r²SCAN+rVV10 predicts that MnGeSe3 (space group P21/m) has a centre of gravity of the occupied Se 4p states with respect to the Fermi energy of -3.27 eV.
r²SCAN shifted to the HSE06 gap gives CaPbCu₂F₈ (space group I-4, No. 82) a refractive index in the long-wavelength limit of 1.59, an optical permittivity ε_opt of 2.54, a RI at 589 nm of 1.61, a Δn(λ → ∞) of 0.052, a Δn at 589 nm of 0.058 and an Abbe no. of 46.
hybrid DFT (HSE06) gives C₁₃H₁₃BrN₂O₂ (space group P2₁, No. 4) a computed energy gap of 4.7 eV.
DFT (r2SCAN) gives LaPd₄As₂ (space group Cmmm, No. 65) an average Bader volume per La atom of 21.1 Å3, an average Bader volume per Pd atom of 17.8 Å3 and an average Bader volume per As atom of 18.0 Å3.
DFT (r2SCAN) gives TaMo3 (space group Cmmm) an average Bader volume per Ta atom of 15.1 Å3 and an average Bader volume per Mo atom of 16.5 Å3.
r²SCAN+rVV10 predicts that C₆H₁₂N₆O₁₀Zn (space group P-1, No. 2) has a formation energy from the elements of -0.5 eV atom⁻¹.
r²SCAN+rVV10 gives MgIn₁₂Bi₆ (space group R-3m, No. 166) a magnitude of e²qQ/h at the Bi site of 378 MHz and a highest-frequency Bi NQR line of 62.4 MHz.
DFT (r2SCAN) predicts that Pt7InBi2P2 (space group I4/mmm) has a volume of 19 A^3/atom.